With r²SCAN, we obtain for orthorhombic In4S3 (Pnnm) (temperature: 300) a r2SCAN-BTE orientationally averaged lattice thermal conductivity at 300 K in the isotopically pure limit of 0.70 W m⁻¹ K⁻¹, a r2SCAN BTE 4ph share of heat-carrying phonon scattering at T = 300 K of 19.0 % and a phonon mean free path at 50% cumulative lattice thermal conductivity at 300 K (BTE, r2SCAN) of 8.5 nm.

With r²SCAN, we obtain for orthorhombic V2Rh2Ge9 (Imm2) (temperature: 300) a r2SCAN-BTE orientationally averaged lattice thermal conductivity at 300 K in the isotopically pure limit of 13.29 W m⁻¹ K⁻¹, a r2SCAN BTE 4ph share of heat-carrying phonon scattering at T = 300 K of 4.8 %, a phonon mean free path at 50% cumulative lattice thermal conductivity at 300 K (BTE, r2SCAN) of 124.7 nm and a relative increase in r²SCAN κ_lat at T = 300 K on removing phonon-isotope scattering of 6.0 %.

Calculations on Rb5AlO4 (P21/c) (temperature: 300) with r²SCAN yield a r2SCAN-BTE orientationally averaged lattice thermal conductivity at 300 K in the isotopically pure limit of 0.64 W m⁻¹ K⁻¹, a r2SCAN BTE 4ph share of heat-carrying phonon scattering at T = 300 K of 14.3 %, a phonon mean free path at 50% cumulative lattice thermal conductivity at 300 K (BTE, r2SCAN) of 9.7 nm, a r2SCAN phonon thermal conductivity in the a direction at 300 K from Boltzmann transport theory of 0.58 W m⁻¹ K⁻¹ and a κ_lat,b (300 K, BTE, r2SCAN) of 0.65 W m⁻¹ K⁻¹.

Calculations on MgTa4O11 (C2) (temperature: 300) with r²SCAN yield a r2SCAN-BTE orientationally averaged lattice thermal conductivity at 300 K in the isotopically pure limit of 3.92 W m⁻¹ K⁻¹, a r2SCAN BTE 4ph share of heat-carrying phonon scattering at T = 300 K of 6.8 % and a phonon mean free path at 50% cumulative lattice thermal conductivity at 300 K (BTE, r2SCAN) of 22.7 nm.

With r²SCAN, we obtain for hexagonal Na3TaNb2O6 (P6_3/mmc) (temperature: 300) a r2SCAN-BTE orientationally averaged lattice thermal conductivity at 300 K in the isotopically pure limit of 28.15 W m⁻¹ K⁻¹, a r2SCAN BTE 4ph share of heat-carrying phonon scattering at T = 300 K of 5.6 % and a phonon mean free path at 50% cumulative lattice thermal conductivity at 300 K (BTE, r2SCAN) of 48.5 nm.

Calculations on triclinic CuAgP4 (P-1) (temperature: 300) with r²SCAN yield a r2SCAN-BTE orientationally averaged lattice thermal conductivity at 300 K in the isotopically pure limit of 1.09 W m⁻¹ K⁻¹, a r2SCAN BTE 4ph share of heat-carrying phonon scattering at T = 300 K of 21.0 % and a phonon mean free path at 50% cumulative lattice thermal conductivity at 300 K (BTE, r2SCAN) of 11.3 nm.

Calculations on monoclinic Cu10Mn3S8 (Cc) (temperature: 300) with r²SCAN (remark: without scattering by spins) yield a r2SCAN-BTE orientationally averaged lattice thermal conductivity at 300 K in the isotopically pure limit of 1.00 W m⁻¹ K⁻¹.

With r²SCAN, we obtain for trigonal Be12Sn2O15 (P3m1) (temperature: 300) a r2SCAN-BTE orientationally averaged lattice thermal conductivity at 300 K in the isotopically pure limit of 17.07 W m⁻¹ K⁻¹, a r2SCAN BTE 4ph share of heat-carrying phonon scattering at T = 300 K of 2.8 % and a phonon mean free path at 50% cumulative lattice thermal conductivity at 300 K (BTE, r2SCAN) of 112.8 nm.

Calculations on CuZn2Au3Si2Te8 (P-4) (temperature: 300) with r²SCAN yield a r2SCAN-BTE orientationally averaged lattice thermal conductivity at 300 K in the isotopically pure limit of 0.35 W m⁻¹ K⁻¹, a r2SCAN BTE 4ph share of heat-carrying phonon scattering at T = 300 K of 23.7 % and a phonon mean free path at 50% cumulative lattice thermal conductivity at 300 K (BTE, r2SCAN) of 4.1 nm.

Calculations on Cu2CdP8 (P21/c) (temperature: 300) with r2SCAN+rVV10 yield a r2SCAN-BTE orientationally averaged lattice thermal conductivity at 300 K in the isotopically pure limit of 0.90 W m⁻¹ K⁻¹, a r2SCAN BTE 4ph share of heat-carrying phonon scattering at T = 300 K of 20.6 % and a phonon mean free path at 50% cumulative lattice thermal conductivity at 300 K (BTE, r2SCAN) of 3.8 nm.

With r²SCAN, we obtain for PbLuCuSe2S (Pnma) (temperature: 300) a r2SCAN-BTE orientationally averaged lattice thermal conductivity at 300 K in the isotopically pure limit of 0.57 W m⁻¹ K⁻¹, a r2SCAN BTE 4ph share of heat-carrying phonon scattering at T = 300 K of 23.0 % and a phonon mean free path at 50% cumulative lattice thermal conductivity at 300 K (BTE, r2SCAN) of 2.4 nm.

With r2SCAN+rVV10, we obtain for orthorhombic TlIn3S3 (Pnnm) (temperature: 300) a r2SCAN-BTE orientationally averaged lattice thermal conductivity at 300 K in the isotopically pure limit of 1.12 W m⁻¹ K⁻¹, a r2SCAN BTE 4ph share of heat-carrying phonon scattering at T = 300 K of 12.0 % and a phonon mean free path at 50% cumulative lattice thermal conductivity at 300 K (BTE, r2SCAN) of 21.8 nm.

With r2SCAN+rVV10, we obtain for rhombohedral Be2GeTe3 (R3m) (temperature: 300) a r2SCAN-BTE orientationally averaged lattice thermal conductivity at 300 K in the isotopically pure limit of 6.64 W m⁻¹ K⁻¹, a r2SCAN BTE 4ph share of heat-carrying phonon scattering at T = 300 K of 14.3 % and a phonon mean free path at 50% cumulative lattice thermal conductivity at 300 K (BTE, r2SCAN) of 27.4 nm.